DFT results

- *CCHCHCHC(C)O + *O → *CCHCHCC(C)O + *OH on Ir(211): r²SCAN+rVV10//rev-vdW-DF2 (remark: the same calculation in rev-vdW-DF2 missed its lab check) activation barrier from the separately adsorbed reactants 1.73 eV
- reaction Mo((CH3)3CN)2(N(CH3)2)2* + O* → Mo((CH3)3CN)2(CH3NCH2)(N(CH3)2)* + OH* on Mo(110) precovered with 4.6 O per nm², lateral cell area: 1.75 nm²: rev-vdW-DF2 (remark: this method missed its lab check on clean surfaces' barriers) activation barrier from the separately adsorbed reactants 1.59 eV
- HCl* + O* → OH* + Cl* on the mixed aluminum–nickel-terminated (110) surface of NiAl: r²SCAN+rVV10//rev-vdW-DF2 (remark: the same calculation in rev-vdW-DF2 missed its lab check; a lower minimum lies just before the saddle; the top lies below the separated reactants or products) activation barrier from the separately adsorbed reactants -0.13 eV
- *CH₃C(CH)CC(CH₂)CH₃ + *O → *CH₃C(CH)CC(CH)CH₃ + *OH on Ru(101̄1): RPBE//rev-vdW-DF2 activation barrier from the separately adsorbed reactants 1.47 eV
- surface reaction TiCl₄(ads) + AlCl₃(ads) → AlCl₄(ads) + TiCl₃(ads) on Al-terminated Al₃Ti(110): optB88-vdW//rev-vdW-DF2 (remark: the same calculation in rev-vdW-DF2 missed its lab check; the program warned about an electronic state; close to its periodic image, so may depend on the cell's size; only an estimate, as no saddle converged) activation barrier from the separately adsorbed reactants 1.29 eV
- c-[CCH₂CH₂CHCHCH₂CH₂CH]* + O* → c-[CCH₂CH₂CHCHCHCH₂CH]* + OH* on Rh(211): optB88-vdW//rev-vdW-DF2 (remark: the same calculation in rev-vdW-DF2 missed its lab check; a lower path, on which other bonds change too, may exist) activation barrier from the separately adsorbed reactants 1.54 eV
- the reaction NH3* + O* → NH2* + OH* on W(110): RPBE//rev-vdW-DF2 (remark: a lower minimum lies just before the saddle) activation barrier from the separately adsorbed reactants 1.09 eV
- elementary step SiCl* + H* → HCl* + Si* on Mo₃Si(110) with Si termination: rev-vdW-DF2 (remark: this method missed its lab check; only an estimate, as no saddle converged) activation barrier from the separately adsorbed reactants 1.11 eV
- reaction Al(CH3)3Cl* + TiCpCl2* → Ti(CH3)CpCl2* + Al(CH3)2Cl* on Al-terminated γ-TiAl(110): RPBE//rev-vdW-DF2 (remark: may include the slab's own magnetism; a lower minimum lies just before the saddle; only an estimate, as no saddle converged) activation barrier from the separately adsorbed reactants 1.13 eV
- the reaction C2H2* + O* → CHC* + OH* on Cu(111): rev-vdW-DF2 (remark: this method missed its lab check) activation barrier from the separately adsorbed reactants 1.14 eV
- *CH₃C(O)CHC(CH₂)O + *O → *CH₂C(O)CHC(CH₂)O + *OH on Ni(111): r²SCAN+rVV10//rev-vdW-DF2 (remark: the same calculation in rev-vdW-DF2 missed its lab check; the barrier may be too low, as DFT didn't follow the whole path) activation barrier from the separately adsorbed reactants 0.97 eV
- surface reaction NbF₅(ads) + SiI₃(ads) → NbF₄(ads) + SiFI₃(ads) on Si-terminated NbSi₂(101̄2): rev-vdW-DF2 (remark: this method missed its lab check; further bonds break past the saddle) activation barrier from the separately adsorbed reactants 0.43 eV